Calculated properties

Cs2SnO2 in P212121
functional: r²SCAN+rVV10
hole mass (along a): 1.2 m_e
hole mass (along c): 1.9 m_e
hole mass (along b): 2.0 m_e